compound & space group & case & functional & remark & result \\
\hline
HfPdSi2 & Pmc21 & (010) surface, 7.0 Å film & r2SCAN+rVV10+SOC & - & vacuum work function 3.50 eV \\
WMoC & P-3m1 & (10-10) surface, 5.3 Å film & r²SCAN & - & average DOS within approximately ±0.2 eV of the Fermi level 0.805 states/eV per atom \\
F8MgO2V2 & C2/m & - & r2SCAN+rVV10 & - & theoretical band gap 3.77 eV \\
Ca2Ag3Ga4Al & P-4m2 & neutral Al-on-Ca antisite, 30-atom cell & vdW-DF-C09 & - & average DOS within approximately ±0.4 eV of the Fermi level 0.403 states/eV per atom \\
In3La3Pt2 & P-62m & (10-10) surface, 6.7 Å film & PET-OMat-S (machine-learned potential) & - & surface energy per unit area 0.95 J m-2 \\
Mg2InSbN4 & Pmn21 & Bi substituting for Sb, 1 in 4 & PET-OMat-S (machine-learned potential) & - & ΔE_sub 1.85 eV \\
Fe6ZrGe4 & R-3m & - & optB86b-vdW & not the ground state & average DOS within approximately ±0.4 eV of the Fermi level 1.004 states/eV per atom; spin polarisation near the Fermi level -25.36 %; largest single-site spin moment (m_max) 2.162 μB \\
AsCNbZr & P-3m1 & neutral As-on-C antisite (As_C) (next to 6 Nb), 32-atom cell & PBEsol & - & average DOS within approximately ±0.4 eV of the Fermi level 0.257 states/eV per atom \\
CoMo4Nb5 & P4/mmm & - & vdW-DF3-opt1 & - & average DOS within approximately ±0.2 eV of the Fermi level 0.795 states/eV per atom \\
V2W2CN3 & Fmm2 & neutral W vacancy, 24-atom cell & HSE06 & - & average DOS within approximately ±0.4 eV of the Fermi level 0.095 states/eV per atom; spin polarisation near the Fermi level 38.55 %; total magnetization of the cell 3.063 μB; largest single-site spin moment (m_max) 1.110 μB \\
MoN2Na4S2 & P-1 & - & r²SCAN & - & volume per atom 20.2 Å³ per atom \\
AlRu4Ta3 & R-3m & - & MACE-MPA-0 (machine-learned potential) & - & modulus of rigidity (Hill average) 63.20 GPa; Young's modulus (Voigt–Reuss–Hill average) 175.0 GPa; elastic constant C11 365.8 GPa; elastic constant C12 206.6 GPa; elastic constant C13 189.4 GPa; elastic constant C33 375.0 GPa \\
Mo3Nb2Ti & Amm2 & (010) surface, 6.8 Å film & AM05 & doubtful: it includes the strain energy of another functional's geometry & surface energy per unit area 2.83 J m-2 \\
K2O6Si2Zn & C2221 & - & r²SCAN & - & theoretical width of the largest electronic gap close to EF 4.692 eV; theoretical energy separation between the highest filled and lowest empty states 4.692 eV \\
BiNiTe & Pmn21 & - & MACE-MPA-0 (machine-learned potential) & - & modulus of rigidity (Hill average) 31.12 GPa; Young's modulus (Voigt–Reuss–Hill average) 81.31 GPa; Hill-averaged Poisson ratio 0.307; isotropic aggregate VP 3.479 km/s; aggregate shear-wave velocity VS 1.837 km/s; Debye temperature derived from elastic moduli 212.8 K \\
CaMg2S3 & Immm & neutral Mg vacancy defect (v_Mg), 30-atom cell, from the pure elements & r²SCAN & - & defect formation energy 6.08 eV \\
ZrTi2Nb2N5 & I4mm & (110) surface, 6.5 Å film & HSE06 & - & vacuum work function 2.68 eV \\
Ti2Al & Pnma & - & MS-B86bl & - & average DOS within approximately ±0.4 eV of the Fermi level 0.928 states/eV per atom \\
Sc5SnTe5 & C2/m & (100) surface, 6.1 Å film & r2SCAN+SOC & - & vacuum work function 4.01 eV \\
Ge8Ni7Pt & Cm & Fe at the Ni position (Fe_Ni) (site 4 of 5), 1 in 14 & HSE06 & - & average DOS within approximately ±0.4 eV of the Fermi level 0.213 states/eV per atom \\
In5N4P & R3m & (11-20) surface, 7.2 Å film & r2SCAN+D4+SOC & - & CBM depth below vacuum 4.59 eV \\
AlGaGe2Se2 & P2/m & - & LDA & - & formation energy -0.44 eV per atom \\
FrTlCl3 & Fm-3m & (110) surface, 11.7 Å film & r²SCAN & - & VBM depth below vacuum 6.24 eV \\
Ga3RhSc4 & P4/mmm & - & PET-OMAD-S (machine-learned potential) & - & modulus of rigidity (Hill average) 36.38 GPa; Young's modulus (Voigt–Reuss–Hill average) 96.42 GPa; elastic constant C11 112.3 GPa; elastic constant C12 91.30 GPa; elastic constant C13 78.17 GPa; elastic constant C33 109.9 GPa \\
As6CsHg4Mg4Rb & Fmmm & - & PET-MAD-S 1.6 (machine-learned potential) & - & formation energy -0.46 eV per atom \\
Sn4Ge4SeTe7 & P1 & neutral Te-on-Ge antisite (site 2 of 4), 32-atom cell, from the pure elements & PBEsol & - & defect formation energy 0.96 eV \\
AsGa2In3Sb4 & Cm & (010) surface, 4.4 Å film & HSE06 & - & CBM depth below vacuum 3.56 eV \\
Pd4Cu5 & Immm & - & r²SCAN & - & formation energy -0.09 eV per atom \\
Ca5Ga & P4/mmm & (110) surface, 5.3 Å film & PBEsol & - & average DOS within approximately ±0.2 eV of the Fermi level 1.075 states/eV per atom \\
InY2Zn & - & (110) surface slab, about 10 Å thick, with Al for the outermost In & LDA & - & average DOS within approximately ±0.2 eV of the Fermi level 1.089 states/eV per atom \\
Ag3NaS2 & Fd-3m & Cu at the Ag position (Cu_Ag), 1 in 12 & HSE06 & - & theoretical width of the largest electronic gap close to EF 1.793 eV; theoretical energy separation between the highest filled and lowest empty states 1.793 eV \\
Au4Cu & I4/mmm & Pd at the Au position (Pd_Au) (next to 8 Au and 4 Cu), 1 in 20 & PBEsol & doubtful: the k-mesh, or the interpolation on it, may be too coarse & average DOS within approximately ±0.4 eV of the Fermi level 0.267 states/eV per atom \\